First-principles data

Hf$_3$TaSe$_8$ (hafnium tantalum selenide) (P-3m1, #164) was studied in r²SCAN+rVV10, where its DOS near E$_F$ (about ±0.4 eV) equals 0.242 states/eV per atom.
Within hybrid DFT (HSE06), phosphorus replacing nitrogen (next to 6 Ta) in Ta$_2$NbCN$_2$ (P3m1, #156) (site fraction 1/8) is found to have a DOS near E$_F$ (about ±0.4 eV) of 0.338 states/eV per atom.